- gaseous TeH(vinyl), name: hydrido(vinyl)tellurium: CCSD(T)//ωB97X-D3(BJ) (remark: not checked against measurements) vertical ionization energy 8.36 eV, adiabatic ionization energy 8.23 eV
- gaseous IrS, name: iridium monosulfide: ωB97M-V//ωB97X-D3(BJ) (remark: not checked against measurements) vertical ionization energy 8.77 eV, adiabatic ionization energy 8.77 eV, vertical electron affinity 1.86 eV, adiabatic electron affinity 1.89 eV, anion vertical detachment energy 1.90 eV